With DFT-PBEsol, we obtain for the (111) surface of tetragonal cesium silver bismuth fluoride (CsAg7Bi8F32) (I4/mmm, No. 139) an ionization potential of 6.09 eV.